{"formula": "H3Si-SiH3 bond activation by insertion of BF", "xc": "CCSD(T) at the basis limit", "insertion barrier relative to separated reactants [kJ mol⁻¹]": 117.33, "reaction energy ΔE [kJ mol⁻¹]": -134.40, "attacker singlet/triplet gap [kJ mol⁻¹]": 352.78}
{"formula": "Σ5 twist (100) grain boundary in Cu with C in hole 1 and its roomy atom taken out and its tight atom taken out", "xc": "PET-MAD (a learned potential)", "segregation energy normalized by the number of defects [eV]": -0.513, "grain boundary energy [J m-2]": 1.24, "excess volume per unit area [Å]": 0.810}
{"formula": "substitutional boron impurity at the a-Ti0.33(Si,Ge)0.67-on-Si0.5Ge0.5 contact (sample 3, atomic plane 1, Si site 1, first shell of 1 Ge and 3 Si)", "xc": "a tunnelling model on r2SCAN (VASP, relaxed)", "log base 10 of the area-specific contact resistance in Ω cm²": -9.22}
{"formula": "a Σ3(111) grain boundary in W with S for its tight atom", "xc": "PET-MAD (a learned potential)", "segregation energy normalized by the number of defects [eV]": -3.09, "grain boundary energy [J m-2]": -0.481, "excess volume per unit area [Å]": 0.907}
{"formula": "a-Ti0.50Ge0.50/Ge contact sample #1 with Ge-site Ga in the film (site #11, neighbors 8 × Ti, 1 × Ge)", "xc": "r2SCAN (VASP, relaxed)", "energy of segregation from the bulk [eV]": 0.333, "electron Schottky barrier shift ΔφBn [eV]": 0.00319, "volume expansion caused by the dopant [Å³]": 0.300}
{"formula": "oxygen on a monolayer of Ru on Ir(111) at +8% strain", "xc": "r2SCAN (our DFT code)", "adsorption energy E_ads of O at 1/4 monolayer [eV]": -3.32, "wavenumber of the perpendicular mode of adsorbed O at 1/4 ML [1/cm]": 405}
{"formula": "Σ3(112) Ir GB with P inserted in cavity 1", "xc": "LDA (SIESTA, on a learned potential's structure, basis: double-ζ polarised, transmission mesh ang: 130)", "grain boundary specific resistivity [fΩ m²]": 0.6006}
{"formula": "oxygen on Os(0001)", "xc": "BEEF-vdW (VASP, free layers: 2, layers: 4, spin orbit: False)", "adsorption energy E_ads of O at 1/4 monolayer [eV]": -2.66, "adsorption energy E_ads of the O added between 1/4 and 1/2 ML [eV]": -2.09, "work-function change Δφ at 1/4 monolayer [eV]": 0.02, "wavenumber of the perpendicular mode of adsorbed O at 1/4 ML [1/cm]": 498}